PBEsol run on AlFe3 [#225], same cell size and shape as Fe3Ga finished: magnetic moment per atom = 1.50 μB/atom; vs measured: unstrained AlFe3 (Fm-3m): saturation moment per atom = 1.3 μB
r2SCAN run on Hg2MgSeTe2 [#156] (remark: without LO-TO splitting) finished: highest Γ-point phonon frequency = 291 cm⁻¹
LDA run on Pb2HgSn2Te5 [P4mm], at 4 GPa finished: theoretical bandgap = 0.00 eV
PBEsol run on AgCu2Ni [#119], uniaxial strain ε = +1.2% along [110] finished: D(E) averaged from about 0.2 eV below to about 0.2 eV above E_F = 0.468 states/eV per atom, mean Fermi velocity ⟨v_F⟩ = 5.773 10⁵ m/s, strain energy per atom = 0.738 meV/atom, tension-positive uniaxial stress = 1.503 GPa
LDA run on PtSSe3Ti [#156] finished: theoretical bandgap = 0.00 eV
EAM (force field) run on AlCuTi2 [#123] finished: Hill shear modulus = 26.45 GPa, Hill Young's modulus E_H = 71.81 GPa, C11 = 117.1 GPa, C12 = 55.15 GPa, C13 = 79.10 GPa, C33 = 95.34 GPa
LDA run on Au5Sr [#191], uniaxial strain ε = +1.5% along [0001] finished: D(E) averaged from about 0.2 eV below to about 0.2 eV above E_F = 0.289 states/eV per atom, strain energy per atom = 1.960 meV/atom, tension-positive uniaxial stress = 2.457 GPa
PBE+U run on Al2Co2O9Sb2 [#55] finished: unit-cell parameter a = 7.781 Å, cell parameter along the b axis = 7.922 Å, c-axis length = 5.786 Å